First-principles data

crystal  case  method  remark  result
amorphous In-Ga mixed oxide with a molar In-to-Ga ratio of 1:5  O atom (bonded to 3 Ga; 3.12 Å from the defect) at an O vacancy (charge 0; the missing O was bonded to 3 Ga; nearest metals Ga at 1.5 Å, Ga at 1.6 Å, Ga at 2.1 Å, Ga at 3.3 Å and Ga at 3.4 Å)  r2SCAN  not checked against measurements; a learned potential made the glass; with the core hole its sign may differ  initial-state O 1s binding-energy shift (relative to its element's mean in the defect-free film) -0.03 eV; initial-state O 1s binding-energy shift (relative to the same atom without the defect) 0.03 eV
calcium- and silicon-codoped wurtzite Al0.67Sc0.33N, with 8.33% and 8.33% of cation sites occupied, respectively  zero external stress, single Al24Sc16Si4Ca4N48 SQS cell, lowest-lying free (unconstrained) switching path found, 48-f.u. cell  HSE06 on r2SCAN+rVV10 geometries  not checked against measurements  switching barrier 56.5 meV per formula unit
chlorinated α-Al2O3(0001), with 5.1 terminal Cl and 5.1 bridging OH per nm²  reaction O-H* + ZnEt2 → O-ZnEt* + C2H6 (first ligand exchange), 1.37 nm² supercell  HSE06-D3(BJ)//r2SCAN+rVV10  r2SCAN+rVV10 missed its lab check on barriers; a lower path may exist  activation barrier (from the adsorbed state) 0.71 eV; transition-state energy (relative to the separated reactants) 0.28 eV; reverse barrier (from an intermediate) 2.41 eV; overall barrier (largest rise from any state to a later one, desorption included) 0.71 eV
alpha-quartz SiO2  (S_O–Sn_Si) defect complex, charge +1, spin 1/2, about C1 symmetry, nucleus: O with 1 Si at 1.62 Å and 1 Sn at 1.91 Å, 3.04 Å from the atom with the most spin  r2SCAN on HSE06 geometries  -  quadrupole coupling eQVzz/h of ¹⁷O -5.50 MHz; net spin on the atom (in its Voronoi cell) 0.038 electrons